Calculated properties

formula & functional & remark & reaction energy relative to isolated adsorbed species, without coadsorbate interactions [eV] \\
\hline
SiH2I* dissociation to SiH2* + I* at the (111) surface of copper & r²SCAN+rVV10//rev-vdW-DF2 & not checked against measurements & -0.36 \\